DFT results

At the r2SCAN level, OS2Sm2 (P21/c, No. 14) (remark: 4f moments left out) shows a net magnetization of 0.00 μB/atom. According to r2SCAN, Au3CuTi4 (Pmmn, No. 59) has a net magnetization of 0.00 μB/atom. At the HSE06 level, CaPo (calcium polonide) (P63/mmc, No. 194) shows a net magnetization of 0.00 μB/atom. At the r2SCAN level, Er2RuSiSn2Te (P4/nmm, No. 129) (remark: 4f moments left out) shows a net magnetization of 0.00 μB/atom. At the r2SCAN level, NaCa14B5N15 (P4) shows a net magnetization of 0.00 μB/atom. According to r2SCAN, CuMnRh4Sr4 (P2/m, No. 10) has a net magnetization of 0.00 μB/atom. According to r2SCAN, FeB (iron monoboride) (Pnma, No. 62) has a net magnetization of 0.98 μB/atom. In the lab, FeB (FeB type, Pnma) shows a saturation moment per atom of 0.56 μB (bulk magnetic measurements). According to HSE06, BaCo2F12Fe2Pb (Cc, No. 9) has a net magnetization of 0.11 μB/atom. According to r2SCAN+U, CuLiO2 (I41/amd, No. 141) has a net magnetization of 0.00 μB/atom. According to r2SCAN+rVV10, AlIn2N3 (Cmc21, No. 36) has a net magnetization of 0.00 μB/atom. At the r2SCAN level, ScHf4Ir2Cu3Sn2Ge3 (C2) shows a net magnetization of 0.00 μB/atom. According to HSE06+D3, OSTe2Zn4 (I-4, No. 82) has a net magnetization of 0.00 μB/atom. At the r2SCAN level, Ni9Si7Zr8 (Cm, No. 8) shows a net magnetization of 0.00 μB/atom. According to r2SCAN, B4MgNa2 (R-3m, No. 166) has a net magnetization of 0.00 μB/atom. At the r2SCAN level, Hg3Mo4Nb4Pd (C2/m, No. 12) shows a net magnetization of 0.00 μB/atom. According to r2SCAN, B2CdNaPd7Tl (Pmma, No. 51) has a net magnetization of 0.00 μB/atom.